formula, symmetry, theory, remark, maximum magnetic moment on an individual atom [Bohr magnetons], magnetic polarization J [T], magnitude of the spin polarisation of the Fermi-level density of states [%]
monoclinic TaSc4C4, "C2/m, monoclinic", PBEsol, the magnetic order is undecided, 0.06, 0.08, 50